DFT results

Q: What does r²SCAN+rVV10 give for LaInSnBi in Pmmm?
A: The intraband plasma frequency is 6.55 eV, the root-mean-square Fermi velocity is 9.97 ×10⁵ m/s, the ρλ is 12.1 ×10⁻¹⁶ Ω m², the smallest principal plasma frequency is 5.34 eV, the largest intraband plasma frequency is 7.46 eV and the resistivity scaling figure of merit ρλ for the best axis is 9.45 ×10⁻¹⁶ Ω m².

Task: estimate the r2SCAN result for LaNi$_3$Cu in No. 74.
Answer: intraband plasma frequency 2.74 eV, root-mean-square Fermi velocity 2.92 ×10⁵ m/s, ρλ 20.9 ×10⁻¹⁶ Ω m², smallest principal plasma frequency 2.24 eV, largest intraband plasma frequency 3.30 eV and resistivity scaling figure of merit ρλ for the best axis 14.3 ×10⁻¹⁶ Ω m²